First-principles data

We ran r²SCAN on a substitutional Cr impurity at the Al site (CrAl) in wurtzite aluminium nitride [#186] (net magnetization 4 μB (q = -1), 5 μB (q = -2)) (remark: such values missed their lab check) and found that its E_rel (q = -1, from the q = -2 geometry) is 0.74 eV, its Huang–Rhys S of the final charge state -1 after a vertical transition at the geometry of charge state -2 is 15, its effective phonon energy ħΩ in charge state -1, along the -1/-2 configuration coordinate is 42 meV, its E_rel (q = -2, from the q = -1 geometry) is 0.68 eV, its Huang–Rhys S of the final charge state -2 after a vertical transition at the geometry of charge state -1 is 14 and its effective phonon energy ħΩ in charge state -2, along the -1/-2 configuration coordinate is 39 meV.
When a substitutional Rh impurity at the Ga site (RhGa) in beta-gallia [#12] (Ga sublattice position coordinated by 6 O atoms, mean separation 2.00 Å, total spin magnetization 1 μB (charge state +1), 0 μB (charge state 0)) is calculated with HSE06 (remark: such values missed their lab check), the E_rel (q = +1, from the q = 0 geometry) is 0.75 eV, the Huang–Rhys S of the final charge state +1 after a vertical transition at the geometry of charge state 0 is 12, the effective phonon energy ħΩ in charge state +1, along the +1/0 configuration coordinate is 53 meV, the E_rel (q = 0, from the q = +1 geometry) is 0.77 eV, the Huang–Rhys S of the final charge state 0 after a vertical transition at the geometry of charge state +1 is 13 and the effective phonon energy ħΩ in charge state 0, along the +1/0 configuration coordinate is 53 meV.
When Ga on Al's site next to interstitial H in alpha-Al2O3 [R-3c] (net spin 1 μB at charge -2 and 0 μB at charge -3, in a metastable form at charge -2) is calculated with DD-r2SCAN (remark: it has rearranged away from the named sites; the pair isn't bound at some charges; such values missed their lab check), the E_rel (q = -2, from the q = -3 geometry) is 1.95 eV, the Huang–Rhys S of the final charge state -2 after a vertical transition at the geometry of charge state -3 is 32, the effective phonon energy ħΩ in charge state -2, along the -2/-3 configuration coordinate is 54 meV, the E_rel (q = -3, from the q = -2 geometry) is 1.92 eV, the Huang–Rhys S of the final charge state -3 after a vertical transition at the geometry of charge state -2 is 29 and the effective phonon energy ħΩ in charge state -3, along the -2/-3 configuration coordinate is 61 meV.
When a native Si interstitial (Si_i) in elemental silicon-I (net magnetization 1 μB (q = +1), 0 μB (q = 0), metastable geometry for q = +1) is calculated with HISS (remark: one charge is never the lowest (negative U); such values missed their lab check), the E_rel (q = +1, from the q = 0 geometry) is 0.35 eV and the E_rel (q = 0, from the q = +1 geometry) is 0.40 eV.
We ran HISS on C on Si's site in beta-Si3N4 [P63/m] (net spin 1 μB at charge +1 and 0 μB at charge 0) (remark: from an extrapolated curve; such values missed their lab check) and found that its E_rel (q = +1, from the q = 0 geometry) is 1.55 eV.
When a substitutional Co impurity at the La site (CoLa) in A-lanthanum(III) oxide (net magnetization 2 μB (q = -2), 1 μB (q = -3)) is calculated with r²SCAN (remark: it has rearranged away from the named sites; from an extrapolated curve; such values missed their lab check), the E_rel (q = -3, from the q = -2 geometry) is 0.91 eV and the Huang–Rhys S of the final charge state -3 after a vertical transition at the geometry of charge state -2 is 29.
When a defect pair of a substitutional C impurity at the O site and a substitutional Sn impurity at the Hf site (CO–SnHf) in monoclinic hafnium dioxide [#14] (3-fold Hf-coordinated O site, mean distance 2.08 Å, total magnetic moment 2 μB for q = 0 and 1 μB for q = -1, metastable configuration for q = -1) is calculated with r²SCAN (remark: one charge is never the lowest (negative U); the spin is unsure; such values missed their lab check), the E_rel (q = 0, from the q = -1 geometry) is 0.96 eV, the Huang–Rhys S of the final charge state 0 after a vertical transition at the geometry of charge state -1 is 25, the effective phonon energy ħΩ in charge state 0, along the 0/-1 configuration coordinate is 31 meV, the E_rel (q = -1, from the q = 0 geometry) is 1.01 eV, the Huang–Rhys S of the final charge state -1 after a vertical transition at the geometry of charge state 0 is 26 and the effective phonon energy ħΩ in charge state -1, along the 0/-1 configuration coordinate is 32 meV.
We ran HISS on an O-site vacancy (VO) in rutile stannic oxide [#136] (net magnetization 1 μB (q = +1), 0 μB (q = 0)) (remark: such values missed their lab check) and found that its E_rel (q = +1, from the q = 0 geometry) is 1.10 eV, its Huang–Rhys S of the final charge state +1 after a vertical transition at the geometry of charge state 0 is 40, its effective phonon energy ħΩ in charge state +1, along the +1/0 configuration coordinate is 23 meV, its E_rel (q = 0, from the q = +1 geometry) is 0.86 eV, its Huang–Rhys S of the final charge state 0 after a vertical transition at the geometry of charge state +1 is 29 and its effective phonon energy ħΩ in charge state 0, along the +1/0 configuration coordinate is 23 meV.
When a substitutional P impurity at the O site (PO) in B4 zinc(II) oxide (net magnetization 1 μB (q = 0), 0 μB (q = -1)) is calculated with r²SCAN (remark: such values missed their lab check), the E_rel (q = 0, from the q = -1 geometry) is 0.50 eV, the Huang–Rhys S of the final charge state 0 after a vertical transition at the geometry of charge state -1 is 17, the effective phonon energy ħΩ in charge state 0, along the 0/-1 configuration coordinate is 21 meV, the E_rel (q = -1, from the q = 0 geometry) is 0.52 eV, the Huang–Rhys S of the final charge state -1 after a vertical transition at the geometry of charge state 0 is 17 and the effective phonon energy ħΩ in charge state -1, along the 0/-1 configuration coordinate is 22 meV.
When a substitutional La impurity at the Ca site (LaCa) in α-calcium difluoride (net magnetization 0 μB (q = +1), 1 μB (q = 0)) is calculated with r²SCAN (remark: from an extrapolated curve; such values missed their lab check), the E_rel (q = 0, from the q = +1 geometry) is 1.47 eV and the Huang–Rhys S of the final charge state 0 after a vertical transition at the geometry of charge state +1 is 36.
We ran HISS on a native O interstitial (O_i) in monoclinic zirconium oxide (net magnetization 0 μB (q = 0), 1 μB (q = -1)) (remark: a lower electronic state was found; one charge is never the lowest (negative U); from an extrapolated curve; such values missed their lab check) and found that its E_rel (q = -1, from the q = 0 geometry) is 4.28 eV.
We ran HISS on Mn on Al's site in rhombohedral LaAlO3 [R-3c] (net spin 4 μB at charge 0 and 5 μB at charge -1) (remark: such values missed their lab check) and found that its E_rel (q = 0, from the q = -1 geometry) is 1.53 eV, its Huang–Rhys S of the final charge state 0 after a vertical transition at the geometry of charge state -1 is 37, its effective phonon energy ħΩ in charge state 0, along the 0/-1 configuration coordinate is 37 meV, its E_rel (q = -1, from the q = 0 geometry) is 1.63 eV, its Huang–Rhys S of the final charge state -1 after a vertical transition at the geometry of charge state 0 is 40 and its effective phonon energy ħΩ in charge state -1, along the 0/-1 configuration coordinate is 36 meV.
When a substitutional Zn impurity at the In site (ZnIn) in bixbyite indium sesquioxide (6-fold O-coordinated In site, mean distance 2.19 Å, total magnetic moment 1 μB for q = 0 and 0 μB for q = -1, metastable configuration for q = 0) is calculated with r²SCAN (remark: the same atoms are lower as another defect; from an extrapolated curve; such values missed their lab check), the E_rel (q = 0, from the q = -1 geometry) is 0.42 eV and the Huang–Rhys S of the final charge state 0 after a vertical transition at the geometry of charge state -1 is 9.3.
We ran HISS on a defect pair of an O-site vacancy and H in an interstitial position (V_O–H_i) in hafnium zirconate [#7] (2Hf+1Zr-coordinated O site (mean 2.11 Å), net spin polarization 1 μB in the +2 charge state and 0 μB in the +1 charge state, +2 state taken in its metastable configuration) (remark: one charge is never the lowest (negative U); the pair isn't bound at some charges; such values missed their lab check) and found that its E_rel (q = +2, from the q = +1 geometry) is 1.28 eV.
We ran HISS on Be on Ga's site next to a vacancy of As in zinc-blende GaAs [F-43m] (net spin 1 μB at charge +1 and 0 μB at charge 0, in a metastable form at charge +1 and 0) (remark: one charge is never the lowest (negative U); such values missed their lab check) and found that its E_rel (q = 0, from the q = +1 geometry) is 0.73 eV.
When a defect pair of a substitutional Cd impurity at the Ga site and a substitutional Cd impurity at the Ga site (CdGa–CdGa) in alpha-gallium(III) nitride (net magnetization 2 μB (q = 0), 1 μB (q = -1)) is calculated with DD-r2SCAN (remark: from an extrapolated curve; such values missed their lab check), the E_rel (q = 0, from the q = -1 geometry) is 0.27 eV and the Huang–Rhys S of the final charge state 0 after a vertical transition at the geometry of charge state -1 is 5.9.
We ran HISS on Sc on C's site in C [Fd-3m] (net spin 0 μB at charge +1 and 1 μB at charge 0) (remark: the spin is unsure; may be a broken-symmetry spin state; such values missed their lab check) and found that its E_rel (q = +1, from the q = 0 geometry) is 0.34 eV, its Huang–Rhys S of the final charge state +1 after a vertical transition at the geometry of charge state 0 is 13, its effective phonon energy ħΩ in charge state +1, along the +1/0 configuration coordinate is 26 meV, its E_rel (q = 0, from the q = +1 geometry) is 0.18 eV, its Huang–Rhys S of the final charge state 0 after a vertical transition at the geometry of charge state +1 is 8.2 and its effective phonon energy ħΩ in charge state 0, along the +1/0 configuration coordinate is 22 meV.
We ran DD-r2SCAN on a substitutional B impurity at the Si site (BSi) in 3C-carborundum [#216] (net magnetization 1 μB (q = 0), 0 μB (q = -1)) (remark: from an extrapolated curve; such values missed their lab check) and found that its E_rel (q = 0, from the q = -1 geometry) is 0.76 eV and its Huang–Rhys S of the final charge state 0 after a vertical transition at the geometry of charge state -1 is 16.
We ran HSE06 on a substitutional W impurity at the Ge site (WGe) in rutile germanium oxide [#136] (net magnetization 1 μB (q = +1), 2 μB (q = 0)) (remark: such values missed their lab check) and found that its E_rel (q = +1, from the q = 0 geometry) is 0.85 eV, its Huang–Rhys S of the final charge state +1 after a vertical transition at the geometry of charge state 0 is 10, its effective phonon energy ħΩ in charge state +1, along the +1/0 configuration coordinate is 79 meV, its E_rel (q = 0, from the q = +1 geometry) is 0.83 eV, its Huang–Rhys S of the final charge state 0 after a vertical transition at the geometry of charge state +1 is 10 and its effective phonon energy ħΩ in charge state 0, along the +1/0 configuration coordinate is 77 meV.
When a defect pair of a substitutional N impurity at the O site and Li in an interstitial position (N_O–Li_i) in alpha-quartz silicon dioxide [#154] (net magnetization 1 μB (q = +1), 0 μB (q = 0)) is calculated with HISS (remark: such values missed their lab check), the E_rel (q = +1, from the q = 0 geometry) is 1.42 eV, the Huang–Rhys S of the final charge state +1 after a vertical transition at the geometry of charge state 0 is 25, the effective phonon energy ħΩ in charge state +1, along the +1/0 configuration coordinate is 48 meV, the E_rel (q = 0, from the q = +1 geometry) is 1.47 eV, the Huang–Rhys S of the final charge state 0 after a vertical transition at the geometry of charge state +1 is 24 and the effective phonon energy ħΩ in charge state 0, along the +1/0 configuration coordinate is 53 meV.
When a substitutional Cu impurity at the Si site (CuSi) in zinc blende SiGe [#216] (ordered compound, not a random alloy, M_tot(q = -1) = 0 μB, M_tot(q = -2) = 1 μB) is calculated with DD-r2SCAN (remark: the spin is unsure; such values missed their lab check), the E_rel (q = -1, from the q = -2 geometry) is 0.07 eV, the Huang–Rhys S of the final charge state -1 after a vertical transition at the geometry of charge state -2 is 4.6, the effective phonon energy ħΩ in charge state -1, along the -1/-2 configuration coordinate is 15 meV, the E_rel (q = -2, from the q = -1 geometry) is 0.07 eV, the Huang–Rhys S of the final charge state -2 after a vertical transition at the geometry of charge state -1 is 4.8 and the effective phonon energy ħΩ in charge state -2, along the -1/-2 configuration coordinate is 16 meV.
We ran HSE06 on a defect pair of a substitutional N impurity at the O site and a substitutional Sn impurity at the Ga site (NO–SnGa) in monoclinic indium gallium zinc oxide [#10] (cations ordered, O site, first shell of 2 Ga + 2 Zn with mean distance 2.03 Å, m_tot = 1 μB at q = +1 and 0 μB at q = 0, metastable (not lowest-energy) state at q = 0) (remark: such values missed their lab check) and found that its E_rel (q = +1, from the q = 0 geometry) is 0.96 eV, its Huang–Rhys S of the final charge state +1 after a vertical transition at the geometry of charge state 0 is 32, its effective phonon energy ħΩ in charge state +1, along the +1/0 configuration coordinate is 24 meV, its E_rel (q = 0, from the q = +1 geometry) is 1.15 eV, its Huang–Rhys S of the final charge state 0 after a vertical transition at the geometry of charge state +1 is 34 and its effective phonon energy ħΩ in charge state 0, along the +1/0 configuration coordinate is 29 meV.
When Sb on Ga's site in zinc-blende GaP [F-43m] (net spin 0 μB at charge +2 and 1 μB at charge +1) is calculated with DD-r2SCAN (remark: such values missed their lab check), the E_rel (q = +2, from the q = +1 geometry) is 0.28 eV, the Huang–Rhys S of the final charge state +2 after a vertical transition at the geometry of charge state +1 is 10, the effective phonon energy ħΩ in charge state +2, along the +2/+1 configuration coordinate is 26 meV, the E_rel (q = +1, from the q = +2 geometry) is 0.27 eV, the Huang–Rhys S of the final charge state +1 after a vertical transition at the geometry of charge state +2 is 10 and the effective phonon energy ħΩ in charge state +1, along the +2/+1 configuration coordinate is 25 meV.